[r²SCAN+rVV10 with HSE06 band edges] I4₁md TaAs(001)/P4₂/mnm SnO₂(100) (remark: this method failed a lab check: a barrier's change between two metals on one substrate): electron barrier = -0.46 eV, hole barrier = 3.32 eV
[r²SCAN+rVV10 with HSE06 band edges] 1L-GeS on a Sb(0001) electrode (remark: this method failed a lab check: a barrier's change between two contacts, against spectra): electron barrier = 1.144 eV, hole barrier = 1.255 eV
[r²SCAN with HSE06 band edges] Ga–InAlP₂(001) interface (remark: this method failed a lab check: a barrier's change between two contacts on one III–V crystal; this method failed a lab check: a barrier's change between two nitrides or other such compounds on Si or Ge): electron barrier = 1.09 eV, hole barrier = 1.14 eV
[HSE06] Al(001) on Si(001) (remark: an idealized interface; the same calculation in r2SCAN failed its lab check): electron barrier = 0.87 eV, hole barrier = 0.28 eV